First-principles data

CuTiGe (Cmcm), (100) surface, 5.6 Å film; PET-MAD-S 1.6 (machine-learned potential); surface energy: 1.88 J m⁻²
trigonal tellurium, (0001)-oriented surface, 6.0 Å film; r²SCAN (remark: doubtful: it includes the strain energy of another functional's geometry); surface energy: 0.25 J m⁻²
CdZnAsI (R3m), (11-20)-oriented surface, 8.9 Å film; PBEsol; surface energy: 0.17 J m⁻²
RuNi3 (Pmmn), (001) surface, 8.6 Å film; LDA (remark: doubtful: it includes the strain energy of another functional's geometry); surface energy: 3.02 J m⁻²
wurtzite GaN (P63mc), (10-10) surface, 11.0 Å film; PBE+D4 (remark: doubtful: it includes the strain energy of another functional's geometry); surface energy: 2.13 J m⁻²
BaZrO3 (I4/mcm), (100) surface, 6.0 Å film; r²SCAN; surface energy: 1.12 J m⁻²
KCdSb (potassium cadmium antimonide) (P4/nmm), (100)-oriented surface, 4.8 Å film; SevenNet-l3i5 (machine-learned potential); surface energy: 0.24 J m⁻²
TiNiSi₂ (titanium nickel silicide) (Pmn2₁), (100)-oriented surface, 9.5 Å film; PBE; surface energy: 1.33 J m⁻²
ordered Mg₀.₂₅Cd₀.₂₅Zn₀.₅S (P3m1), (11-20)-oriented surface, 9.8 Å film; PBE (remark: doubtful: it includes the strain energy of another functional's geometry); surface energy: 0.40 J m⁻²
B19 TiPt (Pmma), (100)-oriented surface, 6.9 Å film; r²SCAN (remark: doubtful: it includes the strain energy of another functional's geometry); surface energy: 1.98 J m⁻²
ordered Hf₀.₂₅Zr₀.₇₅N (P-6m2), (11-20)-oriented surface, 7.9 Å film; vdW-DF (remark: doubtful: it includes the strain energy of another functional's geometry); surface energy: 2.58 J m⁻²
indium antimonide (InSb), (110)-oriented surface, 11.7 Å film; LDA (remark: doubtful: it includes the strain energy of another functional's geometry); surface energy: 0.51 J m⁻²